CoNi2InSb in P-6m2, uniaxially strained by +1.5% along [1-100], zero transverse strain by DFT-r2SCAN → average nearest-neighbor distance 2.474 Å, minimum distance from In to its nearest neighbors 2.577 Å, longest In bond length in the first coordination shell 2.756 Å
LiGaCl3Br in P1 by DFT-PBEsol (remark: doubtful) → average nearest-neighbor distance 2.244 Å, unit cell dimension a 5.843 Å, cell length b 5.881 Å, c-axis lattice parameter 6.390 Å
LaYScAlO6 in R3, +1.6% biaxial strain in the (0001) plane, other dimensions held by DFT-PBEsol → average nearest-neighbor distance 2.030 Å, minimum distance from Al to its nearest neighbors 1.928 Å, longest Al bond length in the first coordination shell 1.949 Å
Heusler Co2FeSi, uniaxially strained by +3% along [111], zero transverse strain by DFT-PBEsol → average nearest-neighbor distance 2.408 Å, minimum distance from Fe to its nearest neighbors 2.411 Å, longest Fe bond length in the first coordination shell 2.466 Å
Sn3GeO8 in Immm, at the lattice parameters of V3GeO8 by DFT-r2SCAN → average nearest-neighbor distance 1.859 Å, avg. NN distance at the Sn site (6 neighbors) 1.953 Å
FeB2 in P6/mmm, on the lattice of AlB2 by DFT-PBEsol → average nearest-neighbor distance 1.948 Å, avg. NN distance at the Fe site (12 neighbors) 2.378 Å
Mg2LaZnAs3 in P6_3/mmc, at the lattice parameters of Mg2LaZnP3 by DFT-HSE06 → average nearest-neighbor distance 2.573 Å, mean first-shell distance ⟨R⟩ for the As site 2.530 Å
Pd7Cu in I4/mmm, on the lattice of Ag7Cu by DFT-PBEsol → average nearest-neighbor distance 2.801 Å, avg. NN distance at the Pd site (12 neighbors) 2.834 Å
tetragonal Mo2B, +1% biaxial strain parallel to (001), zero out-of-plane strain by DFT-r2SCAN → average nearest-neighbor distance 2.389 Å, minimum distance from Mo to its nearest neighbors 2.395 Å, longest Mo bond length in the first coordination shell 3.044 Å
SrAu2Zn2 in P4/nmm, at the lattice parameters of SrAu2Al2 by DFT-r2SCAN → average nearest-neighbor distance 2.758 Å, mean first-shell distance ⟨R⟩ for the Zn site 2.615 Å
güggenite (MgCu2O3), strained +1.5% in shear between [100] and [001] by DFT-r2SCAN → average nearest-neighbor distance 1.935 Å, minimum distance from O to its nearest neighbors 1.904 Å, longest O bond length in the first coordination shell 2.145 Å
ZnNiO2 in R3m, two-up, two-down spin sequence by DFT-PBEsol → average nearest-neighbor distance 1.939 Å
HfPtVS6 in P312, at the lattice parameters of HfZrVS6 by r²SCAN+D3(BJ) → average nearest-neighbor distance 2.422 Å, avg. NN distance at the Pt site (6 neighbors) 2.415 Å
Y3CoTe in P2_1/m, strained +3% in shear between [010] and [100] by DFT-r2SCAN → average nearest-neighbor distance 2.838 Å, minimum distance from Te to its nearest neighbors 3.137 Å, longest Te bond length in the first coordination shell 3.341 Å
AgAu3Ga4O8 in R-3m, on the lattice of AgAu3In4O8 by DFT-HSE06 → average nearest-neighbor distance 2.114 Å, avg. NN distance at the Ga site (6 neighbors) 2.139 Å
MgBi in P6_3/mmc, at the lattice parameters of LiBi by DFT-r2SCAN → average nearest-neighbor distance 2.790 Å, avg. NN distance at the Mg site (8 neighbors) 2.849 Å